First-principles data

* Si(111) surface with each topmost Si atom bonded to one H atom, etch step (*Si)GeI3 + H2O(g) → *SiH + GeI3(OH)(g) (H2O breaking the last Ge-Si back bond), lateral cell size: 1.15 nm²: r²SCAN+rVV10 (remark: a structure isn't fully relaxed; so low a frequency is only rough) lower bound on the magnitude of the TS imaginary frequency 153 cm⁻¹
* Si0.5Ge0.5(100), with OH on each dimer's Si and H on its Ge, on alternate sides of the row, etch step (*Ge)(*GeH)(*Si)Si(OH) + HF(g) + HF(g) → (*Ge)(*GeH)(*Si)SiF + HF(g) + H2O(g) (HF replacing OH, with a second HF as the proton's relay), at a site where one Si atom starts bonded to O at 1.66, Si at 2.37, Ge at 2.39, Ge at 2.46 Å, 1.22 nm² cell: r²SCAN+rVV10 (remark: one random arrangement of the alloy) minimum possible magnitude of the TS imaginary frequency 268 cm⁻¹
* clean (110) InP, reaction Sb(CH3)3(g) → Sb(CH3)2* + CH3* (dissociative adsorption; Sb(CH3)2 goes to the P atom and CH3 to the In atom) at two top atoms that face each other across a trough (bare In and bare P), computational cell spanning 1.47 nm^2: r²SCAN+rVV10 (remark: so low a frequency is only rough) lower bound on the magnitude of the TS imaginary frequency 113 cm⁻¹